Simulation summary

Co2Al5 [P63/mmc] | RPBE | energy of formation: -0.43 eV per atom [lab value: formation enthalpy -70 kcal/mol (hexagonal)]